Computed values

Q: What does optB86b-vdW give for a van der Waals stack of 6 WS₂ monolayers arranged as AbA/BcB/AbA/BcB/AbA/BcB (sites lettered from the bottom, anions in capitals) (remark: not checked against measurements)?
A: The valence-band maximum (VBM) vs. vacuum above the slab is -5.339 eV and the CB edge position vs. top vacuum level is -4.252 eV.

Task: estimate the optB86b-vdW result for a 3-layer stack of MoSi2N4 in AbBcBbA BaAcAaB AbBcBbA stacking (sites lettered from the bottom, anions in capitals) (remark: not checked against measurements).
Answer: valence-band maximum (VBM) vs. vacuum above the slab -5.462 eV and CB edge position vs. top vacuum level -3.790 eV

Q: What does HSE06 on r2SCAN+rVV10 geometries give for an antiparallel bilayer of GaSe in AbbA BaaB stacking (sites lettered from the bottom, anions in capitals) (remark: not checked against measurements)?
A: The VBM relative to the vacuum level above (at 0.14 of the way from Γ to K) is -5.993 eV, the VBM weight on layer 1 from the bottom is 50 %, the VBM weight on layer 2 from the bottom is 50 %, the CBM at Γ vs. vacuum (top surface) is -3.513 eV, the projected weight of the lowest-energy conduction band state on layer 1 from the bottom is 50 % and the projected weight of the lowest-energy conduction band state on layer 2 from the bottom is 50 %.

Task: estimate the HSE06 on r2SCAN+rVV10 geometries result for a 5-layer stack of BN in Ab Ca Ab Ba Ab stacking (sites lettered from the bottom, anions in capitals) (remark: not checked against measurements).
Answer: VBM relative to the vacuum level above (at 0.95 of the way from Γ to K) -6.550 eV, VBM weight on layer 1 from the bottom 16 %, VBM weight on layer 2 from the bottom 76 %, VBM weight on layer 3 from the bottom 8 %, VBM weight on layer 4 from the bottom 1 % and VBM weight on layer 5 from the bottom 0.00 %

Q: What does LDA give for 1L MoSSe (Se-Mo-S, Se side down) on 1L MoSe₂ in the AbA BcB configuration (sites lettered from the bottom, anions in capitals, strained to a common lattice) (remark: not checked against measurements)?
A: The valence-band maximum (VBM) vs. vacuum above the slab is -6.037 eV and the CB edge position vs. top vacuum level is -4.905 eV.

Task: estimate the optB86b-vdW result for a 5-layer stack of WSe2 in AbA BcB CaC AbA CaC stacking (sites lettered from the bottom, anions in capitals) (remark: not checked against measurements).
Answer: valence-band maximum (VBM) vs. vacuum above the slab -5.040 eV and CB edge position vs. top vacuum level -3.979 eV

Q: What does optB86b-vdW give for a T-phase ZrSe₂ homobilayer with parallel AA stacking (sites lettered from the bottom, anions in capitals) (remark: not checked against measurements)?
A: The valence-band maximum (VBM) vs. vacuum above the slab is -5.675 eV and the CB edge position vs. top vacuum level is -5.359 eV.

Task: estimate the LDA result for a 5-layer stack of InSe in AbbA CaaC AbbA CaaC AbbA stacking (sites lettered from the bottom, anions in capitals) (remark: not checked against measurements).
Answer: valence-band maximum (VBM) vs. vacuum above the slab -5.498 eV and CB edge position vs. top vacuum level -4.903 eV

Q: What does LDA give for a 3-layer stack of MoS2 in AbA CaC AbA stacking (sites lettered from the bottom, anions in capitals) (remark: not checked against measurements)?
A: The valence-band maximum (VBM) vs. vacuum above the slab is -5.530 eV and the CB edge position vs. top vacuum level is -4.575 eV.

Q: What does HSE06 on r2SCAN+rVV10 geometries give for a parallel bilayer of CdBr2 on InSe in AbbA CaB stacking (sites lettered from the bottom, anions in capitals, strained to a common lattice) (remark: not checked against measurements)?
A: The VBM relative to the vacuum level above (at 0.26 of the way from Γ to K) is -6.415 eV, the VBM weight on layer 1 from the bottom is 96 %, the VBM weight on layer 2 from the bottom is 4 %, the CBM at Γ vs. vacuum (top surface) is -4.044 eV, the projected weight of the lowest-energy conduction band state on layer 1 from the bottom is 83 % and the projected weight of the lowest-energy conduction band state on layer 2 from the bottom is 17 %.

Task: estimate the HSE06 on r2SCAN+rVV10 geometries result for the NbOI₂-type NbOBr₂ monolayer (at -2% strain along the halogen-bridged axis with the other axis held, relaxed from a polar start) (remark: not checked against measurements).
Answer: valence band maximum relative to the vacuum above (at 0.58 of the way from X to S) -6.473 eV and E_CBM at Y w.r.t. the vacuum above the top surface -4.590 eV

Task: estimate the rev-vdW-DF2 result for the 2D heterojunction of monolayer MoSe₂ and polar α-In₂Se₃-structured monolayer Ga₂Se₃ (2×2 on √3×√3 cells, rotated by 30°, the polar layer strained to fit, the polar layer's dipole towards MoSe2, which lies on its fourfold side) (remark: not checked against measurements).
Answer: valence-band maximum (VBM) vs. vacuum above the slab -5.137 eV and CB edge position vs. top vacuum level -4.098 eV

Q: What does rev-vdW-DF2 give for an AbA-CbC-stacked bilayer of Janus WSSe (S-W-Se, bottom to top) on MoSe₂ (sites lettered from the bottom, anions in capitals, strained to a common lattice) (remark: not checked against measurements)?
A: The valence-band maximum (VBM) vs. vacuum above the slab is -4.773 eV and the CB edge position vs. top vacuum level is -3.674 eV.

Task: estimate the optB86b-vdW result for a bilayer of α-In2Se3-type Ga2S3 (fourfold side up) on α-In2Se3-type Ga2S3 (fourfold side down) in AbBcA CaBbC stacking (sites lettered from the bottom, anions in capitals) (remark: not checked against measurements).
Answer: valence-band maximum (VBM) vs. vacuum above the slab -5.473 eV and CB edge position vs. top vacuum level -3.881 eV

Q: What does HSE06 on r2SCAN+rVV10 geometries give for a 6-layer stack of MoSe2 in AbA BcB CaC AbA BcB CaC stacking (sites lettered from the bottom, anions in capitals) (remark: not checked against measurements)?
A: The valence band edge E_v at the zone centre relative to the vacuum above the top surface is -5.498 eV, the VBM weight on layer 1 from the bottom is 0.00 %, the VBM weight on layer 2 from the bottom is 1 %, the VBM weight on layer 3 from the bottom is 9 %, the VBM weight on layer 4 from the bottom is 30 % and the VBM weight on layer 5 from the bottom is 45 %.

Task: estimate the r2SCAN+rVV10 result for a 3-layer stack of WSi2N4 in AbBcBbA BaAcAaB AbBcBbA stacking (sites lettered from the bottom, anions in capitals) (remark: not checked against measurements).
Answer: valence band edge E_v at the zone centre relative to the vacuum above the top surface -5.146 eV, VBM weight on layer 1 from the bottom 22 %, VBM weight on layer 2 from the bottom 56 %, VBM weight on layer 3 from the bottom 22 %, E_CBM at K w.r.t. the vacuum above the top surface -2.961 eV and projected weight of the lowest-energy conduction band state on layer 1 from the bottom 7 %

Task: estimate the r2SCAN+rVV10 result for the SnS-type SnTe monolayer (relaxed from a polar start) (remark: not checked against measurements).
Answer: valence band maximum relative to the vacuum above (at 0.80 of the way from Γ to X) -4.209 eV and conduction-band minimum (CBM) located 0.83 of the way from Γ to Y, measured from the upper-surface vacuum level -3.290 eV

Task: estimate the rev-vdW-DF2 with spin-orbit coupling result for a bilayer of α-In2Se3-type Ga2Se3 (fourfold side down) in AbBcA CaAbC stacking (sites lettered from the bottom, anions in capitals) (remark: not checked against measurements; rough, as the gap is nearly or fully closed).
Answer: VBM energy at 0.29 of the Γ→M path referenced to the vacuum level above -6.164 eV, VBM weight on layer 1 from the bottom 0.00 %, VBM weight on layer 2 from the bottom 100 %, CBM at Γ vs. vacuum (top surface) -6.125 eV, projected weight of the lowest-energy conduction band state on layer 1 from the bottom 88 % and projected weight of the lowest-energy conduction band state on layer 2 from the bottom 12 %

Task: estimate the PBEsol result for the NbOI₂-type NbOCl₂ monolayer (relaxed from a polar start) (remark: not checked against measurements).
Answer: valence-band maximum (VBM) vs. vacuum above the slab -5.929 eV and CB edge position vs. top vacuum level -5.158 eV

Q: What does r2SCAN+rVV10 give for the AbC AcB structure of the antiparallel (AP) bilayer with SnS₂ above ZrS₂ (sites lettered from the bottom, anions in capitals, strained to a common lattice) (remark: not checked against measurements)?
A: The valence band edge E_v at the zone centre relative to the vacuum above the top surface is -6.772 eV, the VBM weight on layer 1 from the bottom is 99 %, the VBM weight on layer 2 from the bottom is 1 %, the CB edge position (M point) vs. top vacuum level is -5.274 eV, the projected weight of the lowest-energy conduction band state on layer 1 from the bottom is 99 % and the projected weight of the lowest-energy conduction band state on layer 2 from the bottom is 1 %.

Task: estimate the r2SCAN+rVV10 result for the 2D heterojunction of monolayer ZrSe₂ and polar α-In₂Se₃-structured monolayer In₂S₃ (1×1 on 1×1 cells, the polar layer strained to fit, the polar layer's dipole away from ZrSe2, which lies on its sixfold side) (remark: not checked against measurements).
Answer: valence band edge E_v at the zone centre relative to the vacuum above the top surface -6.007 eV, VBM weight on layer 1 from the bottom 0.00 %, VBM weight on layer 2 from the bottom 100 %, CBM at Γ vs. vacuum (top surface) -5.537 eV, projected weight of the lowest-energy conduction band state on layer 1 from the bottom 96 % and projected weight of the lowest-energy conduction band state on layer 2 from the bottom 4 %

Task: estimate the rev-vdW-DF2 result for a vertical heterostructure of bottom WS₂ (AbA), middle MoS₂ (BcB) and top WS₂ (AbA) monolayers (sites lettered from the bottom, anions in capitals, strained to a common lattice) (remark: not checked against measurements).
Answer: valence-band maximum (VBM) vs. vacuum above the slab -5.466 eV and CB edge position vs. top vacuum level -4.345 eV

Q: What does HSE06 on r2SCAN+rVV10 geometries give for a bilayer of α-In2Se3 (fourfold side up) on α-In2Se3 (fourfold side down) in AbBcA BcAaB stacking (sites lettered from the bottom, anions in capitals) (remark: not checked against measurements)?
A: The VBM energy at 0.33 of the Γ→M path referenced to the vacuum level above is -5.507 eV, the VBM weight on layer 1 from the bottom is 50 %, the VBM weight on layer 2 from the bottom is 50 %, the CBM at Γ vs. vacuum (top surface) is -4.135 eV, the projected weight of the lowest-energy conduction band state on layer 1 from the bottom is 50 % and the projected weight of the lowest-energy conduction band state on layer 2 from the bottom is 50 %.

Task: estimate the HSE06 on r2SCAN+rVV10 geometries result for the SnS-type GeSe monolayer (at +2% strain along the zigzag axis with the other axis held, relaxed from a polar start) (remark: not checked against measurements).
Answer: valence band maximum relative to the vacuum above (at 0.78 of the way from Γ to X) -5.223 eV and conduction-band minimum (CBM) located 0.76 of the way from Γ to Y, measured from the upper-surface vacuum level -3.156 eV

Task: estimate the LDA result for a bilayer of GaSe-type Ga2SSe (Se-Ga-Ga-S from the bottom) on H-MoTe2 in AbA BccB stacking (sites lettered from the bottom, anions in capitals, strained to a common lattice) (remark: not checked against measurements).
Answer: valence-band maximum (VBM) vs. vacuum above the slab -5.456 eV and CB edge position vs. top vacuum level -4.378 eV

Task: estimate the rev-vdW-DF2 result for a vertical heterojunction of single-layer MoSe₂ over single-layer WSe₂ in parallel AbA BcB stacking (sites lettered from the bottom, anions in capitals, strained to a common lattice) (remark: not checked against measurements).
Answer: valence-band maximum (VBM) vs. vacuum above the slab -5.337 eV and CB edge position vs. top vacuum level -4.083 eV

Task: estimate the optB86b-vdW result for monolayer SnS₂ on monolayer H-MoTe₂ in antiparallel AbA BaC stacking (sites lettered from the bottom, anions in capitals, strained to a common lattice) (remark: not checked against measurements; rough, as the gap is nearly or fully closed).
Answer: valence-band maximum (VBM) vs. vacuum above the slab -5.357 eV and CB edge position vs. top vacuum level -5.277 eV

Q: What does r2SCAN+rVV10 give for a 0°-aligned H-MoTe₂ homobilayer with the top layer's anions over the bottom layer's cations (AbA BcB) (at -1% biaxial strain, sites lettered from the bottom, anions in capitals) (remark: not checked against measurements)?
A: The absolute K-point VBM position (referenced to the vacuum above) is -5.030 eV, the VBM weight on layer 1 from the bottom is 1 %, the VBM weight on layer 2 from the bottom is 99 %, the conduction-band minimum (CBM) located 0.60 of the way from Γ to K, measured from the upper-surface vacuum level is -3.889 eV, the projected weight of the lowest-energy conduction band state on layer 1 from the bottom is 59 % and the projected weight of the lowest-energy conduction band state on layer 2 from the bottom is 41 %.

Q: What does HSE06 on r2SCAN+rVV10 geometries give for the AbC BaC structure of the antiparallel (AP) bilayer with SnSe₂ above ZrSe₂ (sites lettered from the bottom, anions in capitals, strained to a common lattice) (remark: not checked against measurements)?
A: The valence band edge E_v at the zone centre relative to the vacuum above the top surface is -6.266 eV, the VBM weight on layer 1 from the bottom is 99 %, the VBM weight on layer 2 from the bottom is 1 %, the CB edge position (M point) vs. top vacuum level is -5.150 eV, the projected weight of the lowest-energy conduction band state on layer 1 from the bottom is 52 % and the projected weight of the lowest-energy conduction band state on layer 2 from the bottom is 48 %.

Task: estimate the optB86b-vdW result for a parallel bilayer of CdI2-type ZnCl2 on H-MoTe2 in AbA CaB stacking (sites lettered from the bottom, anions in capitals, strained to a common lattice) (remark: not checked against measurements).
Answer: valence-band maximum (VBM) vs. vacuum above the slab -4.897 eV and CB edge position vs. top vacuum level -3.764 eV

Task: estimate the rev-vdW-DF2 result for a bilayer of PtSSe (S-Pt-Se from the bottom) on H-MoTe2 in AbA CaB stacking (sites lettered from the bottom, anions in capitals, strained to a common lattice) (remark: not checked against measurements).
Answer: valence-band maximum (VBM) vs. vacuum above the slab -4.804 eV and CB edge position vs. top vacuum level -4.369 eV

Task: estimate the LDA result for the SnS-type SnSe monolayer (relaxed from a polar start) (remark: not checked against measurements; it has no polar well).
Answer: valence-band maximum (VBM) vs. vacuum above the slab -4.282 eV and CB edge position vs. top vacuum level -3.684 eV